Computed values

compound; symmetry; method; remark; result
Ga2SiTe; #122; r2SCAN with spin–orbit coupling; The undoped crystal's own electrons and holes change the coefficient by 10 μV/K or more up to 10¹⁸ per cm³ at 900 K, and the second set's often at heavier doping and lower temperature too. Those values hang on the gap, and on giving electrons and holes the same relaxation time. r2SCAN usually makes a gap too narrow. HSE06 gives these bands a gap of 1.28 eV; "600 K intrinsic carrier concentration 4.8e+15 per cm³; 900 K intrinsic carrier concentration 2.4e+17 per cm³"
AgPdO2; P2/m; HSE06 with spin–orbit coupling; -; "600 K intrinsic carrier concentration 1.4e+15 per cm³; 900 K intrinsic carrier concentration 1.5e+17 per cm³"
AlSiSe; #166; HSE06 with spin–orbit coupling; -; 900 K intrinsic carrier concentration 2.1e+15 per cm³
IrSb3; #204; r2SCAN with spin–orbit coupling; The undoped crystal's own electrons and holes change the coefficient by 10 μV/K or more up to 10¹⁸ per cm³ at 600 K and up to 10¹⁸ at 900 K, and the second set's often at heavier doping and lower temperature too. Those values hang on the gap, and on giving electrons and holes the same relaxation time. HSE06 gives these bands a gap of 0.70 eV; "300 K intrinsic carrier concentration 1.1e+15 per cm³; 600 K intrinsic carrier concentration 1.6e+17 per cm³; 900 K intrinsic carrier concentration 1.6e+18 per cm³"
BaAgAs; P63/mmc; r2SCAN with spin–orbit coupling; The undoped crystal's own electrons and holes change the coefficient by 10 μV/K or more up to 10¹⁸ per cm³ at 600 K and up to 10¹⁹ at 900 K, and the second set's often at heavier doping and lower temperature too. Those values hang on the gap, and on giving electrons and holes the same relaxation time. r2SCAN usually makes a gap too narrow. HSE06 gives these bands a gap of 0.65 eV; "300 K intrinsic carrier concentration 1.5e+15 per cm³; 600 K intrinsic carrier concentration 4.3e+17 per cm³; 900 K intrinsic carrier concentration 4.4e+18 per cm³"
Ge2AsS2; C2/m; r2SCAN with spin–orbit coupling; The undoped crystal's own electrons and holes change the coefficient by 10 μV/K or more up to 10²¹ per cm³ at 300 K, up to 10²¹ at 600 K and up to 10²¹ at 900 K, and the second set's often at heavier doping and lower temperature too. Those values hang on the overlap, and on giving electrons and holes the same relaxation time. r2SCAN can close a real gap. HSE06 gives these bands no gap; "300 K intrinsic carrier concentration 2e+21 per cm³; 600 K intrinsic carrier concentration 2e+21 per cm³; 900 K intrinsic carrier concentration 2e+21 per cm³"
Pt2SeS; #115; HSE06 with spin–orbit coupling; -; 900 K intrinsic carrier concentration 3.8e+16 per cm³
Pd3S; #63; HSE06 with spin–orbit coupling; -; "300 K intrinsic carrier concentration 1.1e+21 per cm³; 600 K intrinsic carrier concentration 1.2e+21 per cm³; 900 K intrinsic carrier concentration 1.4e+21 per cm³"
Tl2Pt2O7; Fd-3m; r2SCAN with spin–orbit coupling; The undoped crystal's own electrons and holes change the coefficient by 10 μV/K or more up to 10¹⁹ per cm³ at 900 K, and the second set's often at heavier doping and lower temperature too. Those values hang on the gap, and on giving electrons and holes the same relaxation time. r2SCAN usually makes a gap too narrow. HSE06 gives these bands a gap of 1.70 eV; "600 K intrinsic carrier concentration 1.6e+16 per cm³; 900 K intrinsic carrier concentration 5.3e+17 per cm³"
AgHg2BS4; Pmn21; HSE06 with spin–orbit coupling; -; 900 K intrinsic carrier concentration 1.9e+15 per cm³
BaCuAs; #187; HSE06 with spin–orbit coupling; -; "600 K intrinsic carrier concentration 6.7e+17 per cm³; 900 K intrinsic carrier concentration 7.5e+18 per cm³"
Hf2TlC MAX phase; -; r2SCAN with spin–orbit coupling; The undoped crystal's own electrons and holes change the coefficient by 10 μV/K or more up to 10²¹ per cm³ at 300 K, up to 10²¹ at 600 K and up to 10²¹ at 900 K, and the second set's often at heavier doping and lower temperature too. Those values hang on the overlap, and on giving electrons and holes the same relaxation time. r2SCAN can close a real gap. HSE06 gives these bands no gap; "300 K intrinsic carrier concentration 8.1e+21 per cm³; 600 K intrinsic carrier concentration 8.1e+21 per cm³; 900 K intrinsic carrier concentration 8.1e+21 per cm³"
SrP3; #12; HSE06 with spin–orbit coupling; -; "600 K intrinsic carrier concentration 7.1e+15 per cm³; 900 K intrinsic carrier concentration 3.2e+17 per cm³"
BaPtSi; #198; r2SCAN with spin–orbit coupling; The undoped crystal's own electrons and holes change the coefficient by 10 μV/K or more up to 10²¹ per cm³ at 300 K, up to 10²¹ at 600 K and up to 10²¹ at 900 K, and the second set's often at heavier doping and lower temperature too. Those values hang on the overlap, and on giving electrons and holes the same relaxation time. HSE06 gives these bands no gap; "300 K intrinsic carrier concentration 1e+21 per cm³; 600 K intrinsic carrier concentration 1.1e+21 per cm³; 900 K intrinsic carrier concentration 1.1e+21 per cm³"
BaCu2O2; #141; r2SCAN with spin–orbit coupling; -; 900 K intrinsic carrier concentration 8e+15 per cm³
SnTeSe4; C2/m; r2SCAN with spin–orbit coupling; The undoped crystal's own electrons and holes change the coefficient by 10 μV/K or more up to 10¹⁸ per cm³ at 300 K, up to 10¹⁹ at 600 K and up to 10²⁰ at 900 K, and the second set's often at heavier doping and lower temperature too. Those values, of which some even have their sign reversed, hang on the gap, and on giving electrons and holes the same relaxation time. r2SCAN usually makes a gap too narrow. HSE06 gives these bands a gap of 0.47 eV; "300 K intrinsic carrier concentration 2.6e+17 per cm³; 600 K intrinsic carrier concentration 7.3e+18 per cm³; 900 K intrinsic carrier concentration 3.2e+19 per cm³"
BiInTe; Pnma; r2SCAN with spin–orbit coupling; The undoped crystal's own electrons and holes change the coefficient by 10 μV/K or more up to 10¹⁹ per cm³ at 600 K and up to 10²⁰ at 900 K, and the second set's often at heavier doping and lower temperature too. Those values, of which some even have their sign reversed, hang on the gap, and on giving electrons and holes the same relaxation time. r2SCAN usually makes a gap too narrow. HSE06 gives these bands a gap of 0.37 eV; "300 K intrinsic carrier concentration 5.2e+16 per cm³; 600 K intrinsic carrier concentration 2.7e+18 per cm³; 900 K intrinsic carrier concentration 1.4e+19 per cm³"
Al2SiS; #122; HSE06 with spin–orbit coupling; -; 900 K intrinsic carrier concentration 3.2e+15 per cm³
half-Heusler TaCoSn; #216; r2SCAN with spin–orbit coupling; The undoped crystal's own electrons and holes change the coefficient by 10 μV/K or more up to 10¹⁸ per cm³ at 900 K, and the second set's often at heavier doping and lower temperature too. Those values hang on the gap, and on giving electrons and holes the same relaxation time. HSE06 gives these bands a gap of 1.44 eV; "600 K intrinsic carrier concentration 5.4e+15 per cm³; 900 K intrinsic carrier concentration 5.1e+17 per cm³"
Ga2Se5; #12; HSE06 with spin–orbit coupling; -; 900 K intrinsic carrier concentration 1.1e+15 per cm³
MoS2; #194; r2SCAN with spin–orbit coupling; -; 900 K intrinsic carrier concentration 6.4e+16 per cm³
pyrite-type PdAs2; -; r2SCAN with spin–orbit coupling; The undoped crystal's own electrons and holes change the coefficient by 10 μV/K or more up to 10²¹ per cm³ at 300 K, up to 10²¹ at 600 K and up to 10²¹ at 900 K, and the second set's often at heavier doping and lower temperature too. Those values hang on the overlap, and on giving electrons and holes the same relaxation time. r2SCAN can close a real gap. HSE06 gives these bands no gap; "300 K intrinsic carrier concentration 3.4e+20 per cm³; 600 K intrinsic carrier concentration 4.2e+20 per cm³; 900 K intrinsic carrier concentration 5.6e+20 per cm³"
Ag2HgGeTeS3; Cm; HSE06 with spin–orbit coupling; -; "600 K intrinsic carrier concentration 1.2e+16 per cm³; 900 K intrinsic carrier concentration 3.2e+17 per cm³"
IrBiP; P21/c; r2SCAN with spin–orbit coupling; The undoped crystal's own electrons and holes change the coefficient by 10 μV/K or more up to 10¹⁸ per cm³ at 300 K, up to 10¹⁹ at 600 K and up to 10²⁰ at 900 K, and the second set's often at heavier doping and lower temperature too. Those values, of which some even have their sign reversed, hang on the gap, and on giving electrons and holes the same relaxation time. r2SCAN usually makes a gap too narrow. HSE06 gives these bands a gap of 0.44 eV; "300 K intrinsic carrier concentration 2.9e+17 per cm³; 600 K intrinsic carrier concentration 8.7e+18 per cm³; 900 K intrinsic carrier concentration 3.8e+19 per cm³"
tsumoite (BiTe); -; r2SCAN with spin–orbit coupling; The undoped crystal's own electrons and holes change the coefficient by 10 μV/K or more up to 10²⁰ per cm³ at 300 K, up to 10²⁰ at 600 K and up to 10²⁰ at 900 K, and the second set's often at heavier doping and lower temperature too. Those values, of which some even have their sign reversed, hang on the overlap, and on giving electrons and holes the same relaxation time. r2SCAN can close a real gap. HSE06 gives these bands no gap; "300 K intrinsic carrier concentration 2.8e+19 per cm³; 600 K intrinsic carrier concentration 7.1e+19 per cm³; 900 K intrinsic carrier concentration 1.3e+20 per cm³"
Al2GeO; #122; r2SCAN with spin–orbit coupling; The undoped crystal's own electrons and holes change the coefficient by 10 μV/K or more up to 10²⁰ per cm³ at 300 K, up to 10²¹ at 600 K and up to 10²¹ at 900 K, and the second set's often at heavier doping and lower temperature too. Those values hang on the overlap, and on giving electrons and holes the same relaxation time. r2SCAN can close a real gap. HSE06 gives these bands no gap; "300 K intrinsic carrier concentration 2e+20 per cm³; 600 K intrinsic carrier concentration 2.3e+20 per cm³; 900 K intrinsic carrier concentration 2.7e+20 per cm³"
La2GeI2; #164; HSE06 with spin–orbit coupling; -; "300 K intrinsic carrier concentration 7.1e+14 per cm³; 600 K intrinsic carrier concentration 6e+17 per cm³; 900 K intrinsic carrier concentration 7.9e+18 per cm³"
Ba2Cu2O5; #33; r2SCAN with spin–orbit coupling; "The undoped crystal's own electrons and holes change the coefficient by 10 μV/K or more up to 10¹⁹ per cm³ at 900 K, and the second set's often at heavier doping and lower temperature too. Those values, of which some even have their sign reversed, hang on the gap, and on giving electrons and holes the same relaxation time. r2SCAN usually makes a gap too narrow. HSE06 gives these bands a gap of 2.54 eV; The holes are so heavy that they may hop rather than move in bands, which the calculation assumes"; 900 K intrinsic carrier concentration 9.4e+17 per cm³
GaAl2P3; #9; r2SCAN with spin–orbit coupling; -; 900 K intrinsic carrier concentration 8.9e+14 per cm³
VN; #109; HSE06 with spin–orbit coupling; -; "300 K intrinsic carrier concentration 2.6e+16 per cm³; 600 K intrinsic carrier concentration 2.4e+18 per cm³; 900 K intrinsic carrier concentration 1.6e+19 per cm³"
Ca3InAs2N; #71; HSE06 with spin–orbit coupling; -; "300 K intrinsic carrier concentration 7.3e+17 per cm³; 600 K intrinsic carrier concentration 3.6e+18 per cm³; 900 K intrinsic carrier concentration 1.1e+19 per cm³"
Tl2O; #166; HSE06 with spin–orbit coupling; -; "600 K intrinsic carrier concentration 2.1e+16 per cm³; 900 K intrinsic carrier concentration 7.4e+17 per cm³"